r²SCAN+rVV10 predicts that Hf/C co-substituted wurtzite AlN (2.08% of cation sites Hf, 2.08% of anion sites C) (stress-free, one quasi-random Al47HfCN47 cell, single domain) (remark: not checked against measurements) has a piezoelectric coefficient e33 of 1.74 C m⁻², a piezoelectric coefficient e31 of -0.64 C m⁻², a piezoelectric coefficient e15 of -0.30 C m⁻² and an effective e31 of a clamped film of -1.15 C m⁻².
DFT-r2SCAN predicts that the polar Pca2₁ phase of ZrO2 with 6.25 cat.% Gd and compensating vacancies on 1.56% of O sites ((111) film at -2% biaxial strain, one quasi-random Zr30Gd2O63 cell, single domain, axis 1 the long one and 3 along the polarization as counted from fluorite) (remark: not checked against measurements; the polar phase is strongly distorted) has a piezoelectric coefficient e33 of 0.19 C m⁻², a piezoelectric coefficient e31 of 0.47 C m⁻², a piezoelectric coefficient e32 of -0.72 C m⁻², a piezoelectric coefficient e15 of 0.22 C m⁻² and a piezoelectric coefficient e24 of 1.18 C m⁻².
DFT (LDA) gives wurtzite GaN with 33.3% Lu on the cation sublattice ((0001) film at 0% biaxial strain, one quasi-random Ga32Lu16N48 cell, single domain) (remark: not checked against measurements) a piezoelectric coefficient e33 of 1.79 C m⁻², a piezoelectric coefficient e31 of -0.59 C m⁻², a piezoelectric coefficient e15 of -0.30 C m⁻² and an effective e31 of a clamped film of -1.59 C m⁻².
r²SCAN+rVV10 gives polar orthorhombic (Pca21) Hf0.5Zr0.5O2 with La on 6.25% of the cation sites and P on 6.25% of the cation sites (stress-free, one quasi-random Hf14Zr14La2P2O64 cell, single domain, axis 1 the long one and 3 along the polarization as counted from fluorite) (remark: not checked against measurements; the polar phase is strongly distorted; a more distorted form of the stress-free polar phase is lower; functionals disagree widely) a piezoelectric coefficient e33 of -1.79 C m⁻².
DFT-HSE06 gives wurtzite AlN with Mg on 25% of the cation sites and V on 12.5% of the cation sites (stress-free, one quasi-random Al30Mg12V6N48 cell, single domain) (remark: not checked against measurements) a piezoelectric coefficient e33 of 1.60 C m⁻², a piezoelectric coefficient e31 of -0.50 C m⁻², a piezoelectric coefficient e15 of -0.19 C m⁻² and an effective e31 of a clamped film of -1.20 C m⁻².
DFT-HSE06 predicts that O-doped wurtzite Ga0.75Sc0.25N with O on 6.25% of anion sites and charge-compensating vacancies on 2.08% of cation sites (stress-free, one quasi-random Ga35Sc12N45O3 cell, single domain) (remark: not checked against measurements) has a piezoelectric coefficient e33 of 1.47 C m⁻², a piezoelectric coefficient e31 of -0.56 C m⁻², a piezoelectric coefficient e15 of -0.26 C m⁻² and an effective e31 of a clamped film of -1.22 C m⁻².
DFT-HSE06 predicts that wurtzite Al0.67Sc0.33N with 2.08% Lu on the cation sublattice (stress-free, one quasi-random Al31Sc16LuN48 cell, single domain) (remark: not checked against measurements) has a piezoelectric coefficient e33 of 2.56 C m⁻², a piezoelectric coefficient e31 of -0.72 C m⁻², a piezoelectric coefficient e15 of -0.23 C m⁻² and an effective e31 of a clamped film of -2.42 C m⁻².
DFT-r2SCAN gives polar orthorhombic (Pca21) Hf0.5Zr0.5O2 with Ge on 6.25% of the cation sites ((111) film at -1% biaxial strain, one quasi-random Hf15Zr15Ge2O64 cell, single domain, axis 1 the long one and 3 along the polarization as counted from fluorite) (remark: not checked against measurements) a piezoelectric coefficient e33 of -1.90 C m⁻², a piezoelectric coefficient e31 of -2.59 C m⁻², a piezoelectric coefficient e32 of -1.95 C m⁻², a piezoelectric coefficient e15 of -0.48 C m⁻² and a piezoelectric coefficient e24 of 0.88 C m⁻².
DFT-PBEsol gives wurtzite Ga0.75Sc0.25N with 8.33% La on the cation sublattice (stress-free, one quasi-random Ga32Sc12La4N48 cell, single domain) (remark: not checked against measurements) a piezoelectric coefficient e33 of 1.89 C m⁻², a piezoelectric coefficient e31 of -0.54 C m⁻², a piezoelectric coefficient e15 of -0.37 C m⁻² and an effective e31 of a clamped film of -1.51 C m⁻².
DFT-HSE06 gives polar orthorhombic (Pca21) HfO2 with Ta on 6.25% of the cation sites and N on 3.12% of the anion sites (stress-free, one quasi-random Hf30Ta2O62N2 cell, single domain, axis 1 the long one and 3 along the polarization as counted from fluorite) (remark: not checked against measurements) a piezoelectric coefficient e33 of -1.30 C m⁻², a piezoelectric coefficient e31 of -2.18 C m⁻², a piezoelectric coefficient e32 of -1.55 C m⁻², a piezoelectric coefficient e15 of -0.39 C m⁻² and a piezoelectric coefficient e24 of 0.59 C m⁻².
DFT-HSE06 predicts that wurtzite ZnO with 50% Mg on the cation sublattice (stress-free, one quasi-random Zn24Mg24O48 cell, single domain) (remark: not checked against measurements) has a piezoelectric coefficient e33 of 1.41 C m⁻², a piezoelectric coefficient e31 of -0.60 C m⁻², a piezoelectric coefficient e15 of -0.42 C m⁻² and an effective e31 of a clamped film of -1.35 C m⁻².
DFT (LDA) predicts that wurtzite ZnO with 4.17% Sr on the cation sublattice (stress-free, one quasi-random Zn46Sr2O48 cell, single domain) (remark: not checked against measurements) has a piezoelectric coefficient e33 of 1.35 C m⁻², a piezoelectric coefficient e31 of -0.66 C m⁻², a piezoelectric coefficient e15 of -0.53 C m⁻² and an effective e31 of a clamped film of -1.40 C m⁻².
r²SCAN+rVV10 predicts that wurtzite Ga0.75Sc0.25N with Y on 12.5% of the cation sites (stress-free, one quasi-random Ga30Sc12Y6N48 cell, single domain) (remark: not checked against measurements) has a piezoelectric coefficient e33 of 2.24 C m⁻², a piezoelectric coefficient e31 of -0.63 C m⁻², a piezoelectric coefficient e15 of -0.26 C m⁻² and an effective e31 of a clamped film of -2.00 C m⁻².
DFT-r2SCAN gives polar orthorhombic (Pca21) HfO2 ((101) film at 0% biaxial strain, single domain, axis 1 the long one and 3 along the polarization as counted from fluorite) (remark: not checked against measurements) a piezoelectric coefficient e33 of -1.27 C m⁻², a piezoelectric coefficient e31 of -1.81 C m⁻², a piezoelectric coefficient e32 of -1.45 C m⁻², a piezoelectric coefficient e15 of -0.29 C m⁻² and a piezoelectric coefficient e24 of 0.63 C m⁻².
DFT-r2SCAN gives polar Pca2₁ ZrO2 with anion-site N at 3.12% and charge-compensating O vacancies at 1.56% of the O sites ((001) film at 0% biaxial strain, Zr32O61N2 cell, single domain, axis 1 the long one and 3 along the polarization as counted from fluorite) (remark: not checked against measurements) a piezoelectric coefficient e33 of -1.10 C m⁻², a piezoelectric coefficient e31 of -1.57 C m⁻², a piezoelectric coefficient e32 of -1.65 C m⁻², a piezoelectric coefficient e15 of -0.23 C m⁻² and a piezoelectric coefficient e24 of 0.70 C m⁻².
DFT-PBEsol predicts that Mg-Ti co-doped wurtzite GaN with 4.17% Mg and 4.17% Ti on the cation sites (stress-free, one quasi-random Ga44Mg2Ti2N48 cell, single domain) (remark: not checked against measurements) has a piezoelectric coefficient e33 of 0.82 C m⁻², a piezoelectric coefficient e31 of -0.42 C m⁻², a piezoelectric coefficient e15 of -0.28 C m⁻² and an effective e31 of a clamped film of -0.64 C m⁻².
r²SCAN+rVV10 gives wurtzite AlN with Zn on 8.33% of the cation sites and Si on 8.33% of the cation sites ((0001) film at 0% biaxial strain, one quasi-random Al40Zn4Si4N48 cell, single domain) (remark: not checked against measurements) a piezoelectric coefficient e33 of 1.40 C m⁻², a piezoelectric coefficient e31 of -0.57 C m⁻², a piezoelectric coefficient e15 of -0.31 C m⁻² and an effective e31 of a clamped film of -0.97 C m⁻².
DFT (LDA) predicts that polar orthorhombic (Pca21) Hf0.5Zr0.5O2 with Al on 3.12% of the cation sites, Y on 3.12% of the cation sites and compensating vacancies on 1.56% of the O sites (stress-free, one quasi-random Hf15Zr15AlYO63 cell, single domain, axis 1 the long one and 3 along the polarization as counted from fluorite) (remark: not checked against measurements) has a piezoelectric coefficient e33 of -1.59 C m⁻², a piezoelectric coefficient e31 of -1.20 C m⁻², a piezoelectric coefficient e32 of -1.48 C m⁻², a piezoelectric coefficient e15 of -0.10 C m⁻² and a piezoelectric coefficient e24 of 0.83 C m⁻².
r²SCAN+rVV10 predicts that polar orthorhombic (Pca21) ZrO2 with La on 3.12% of the cation sites and F on 1.56% of the anion sites (stress-free, one quasi-random Zr31LaO63F cell, single domain, axis 1 the long one and 3 along the polarization as counted from fluorite) (remark: not checked against measurements) has a piezoelectric coefficient e33 of -1.73 C m⁻², a piezoelectric coefficient e31 of -1.74 C m⁻², a piezoelectric coefficient e32 of -1.86 C m⁻², a piezoelectric coefficient e15 of -0.27 C m⁻² and a piezoelectric coefficient e24 of 0.74 C m⁻².
r²SCAN+rVV10 predicts that Mg-Si co-doped wurtzite AlN with 16.7% Mg and 16.7% Si on the cation sites (stress-free, one quasi-random Al32Mg8Si8N48 cell, single domain) (remark: not checked against measurements) has a piezoelectric coefficient e33 of 1.44 C m⁻², a piezoelectric coefficient e31 of -0.58 C m⁻², a piezoelectric coefficient e15 of -0.31 C m⁻² and an effective e31 of a clamped film of -1.01 C m⁻².
DFT-PBEsol gives polar orthorhombic (Pca21) HfO2 with Ca on 6.25% of the cation sites and compensating vacancies on 3.12% of the O sites (stress-free, one quasi-random Hf30Ca2O62 cell, single domain, axis 1 the long one and 3 along the polarization as counted from fluorite) (remark: not checked against measurements) a piezoelectric coefficient e33 of -1.11 C m⁻², a piezoelectric coefficient e31 of -1.11 C m⁻², a piezoelectric coefficient e32 of -1.36 C m⁻², a piezoelectric coefficient e15 of -0.18 C m⁻² and a piezoelectric coefficient e24 of 0.56 C m⁻².
r²SCAN+rVV10 predicts that wurtzite Al0.67Sc0.33N with Ga on 16.7% of the cation sites ((0001) film at +1% biaxial strain, one quasi-random Al24Sc16Ga8N48 cell, single domain) (remark: not checked against measurements) has a piezoelectric coefficient e33 of 2.71 C m⁻², a piezoelectric coefficient e31 of -0.68 C m⁻², a piezoelectric coefficient e15 of -0.19 C m⁻² and an effective e31 of a clamped film of -2.49 C m⁻².
DFT (LDA) predicts that the polar Pca2₁ phase of HfO2 with 3.12 cat.% Mg and compensating vacancies on 1.56% of O sites ((001) film at 0% biaxial strain, one quasi-random Hf31MgO63 cell, single domain, axis 1 the long one and 3 along the polarization as counted from fluorite) (remark: not checked against measurements) has a piezoelectric coefficient e33 of -1.33 C m⁻², a piezoelectric coefficient e31 of -1.12 C m⁻², a piezoelectric coefficient e32 of -1.31 C m⁻², a piezoelectric coefficient e15 of -0.15 C m⁻² and a piezoelectric coefficient e24 of 0.69 C m⁻².
DFT-r2SCAN predicts that wurtzite GaN with Sc on 50% of the cation sites (stress-free, one quasi-random Ga24Sc24N48 cell, single domain) (remark: not checked against measurements) has a piezoelectric coefficient e33 of 2.53 C m⁻², a piezoelectric coefficient e31 of -0.57 C m⁻², a piezoelectric coefficient e15 of -0.17 C m⁻² and an effective e31 of a clamped film of -2.62 C m⁻².